DFT results

HSE06 band edges on the r²SCAN+rVV10 line-up predicts that a parallel-plate capacitor of wurtzite-type Al₀.₆₇Sc₀.₃₃N(0001) with both Mo(110) plates grounded (8 cation planes thick, ordered alloy with zigzag chains of the rarer cation, bcc Mo strained to fit the film, single domain, with Si in place of all the outermost cations at its top interface, polarized toward the top interface) (remark: this method missed its lab check) has an electron barrier (interface that the polarization points away from) of 1.37 eV, an electron barrier (interface that the polarization points toward) of 2.39 eV, a hole barrier (interface that the polarization points away from) of 2.92 eV and a hole barrier (interface that the polarization points toward) of 1.90 eV.
LDA on r²SCAN+rVV10 geometries predicts that a short-circuited metal-ferroelectric-metal stack of orthorhombic Pca2_1 ZrO₂(001) with VO₂-terminated SrVO₃(001) on both sides (8-cation-plane film, cubic perovskite SrVO₃ lattice-matched to the film, atomically abrupt single-domain model, cubic fluorite (Fm-3m) reference for P) (remark: the same calculation in HSE06 missed its lab check; the electrode is strained by up to 6.3%; an electrode reconstructed; sensitive to spin) has an electron barrier (interface that the polarization points away from) of 0.94 eV and a hole barrier (interface that the polarization points toward) of 1.52 eV.
HSE06 band edges on the r²SCAN+rVV10 line-up gives a shorted capacitor of polar (Pca21) Hf0.5Zr0.5O2 (001) between O-ended RuO2(100) electrodes (8 cation planes thick, ordered alloy, rutile RuO2 strained to fit the film, abrupt single-domain model, polarization counted from cubic fluorite, with 1/2 O added for each outermost cation at its top interface, polarized toward the top interface) (remark: this method missed its lab check) an electron barrier (interface that the polarization points away from) of 4.06 eV, an electron barrier (interface that the polarization points toward) of 4.51 eV, a hole barrier (interface that the polarization points away from) of 1.74 eV and a hole barrier (interface that the polarization points toward) of 1.29 eV.